bare Cu(111) vs. a-SiO₂ (4.1 OH/nm²), initial uptake of (cyclopentadienyl)tris(dimethylamido)hafnium after the inhibitor methanethiol (100 Pa; a layer with a one-molecule gap in each cell wherever it stays), at 10 Pa precursor; transition-state theory on r²SCAN+rVV10 (no better than guessing on published processes) (remark: this method missed its lab check on sticking probabilities; first steps on ideal surfaces, not a film's selectivity; one patch of a glass that a learned potential made; the slab has a lower form; this approach missed its lab check on selectivity); log10 of the uptake selectivity for Cu(111) over SiO₂ (ratio of rates) at 150 °C -6.1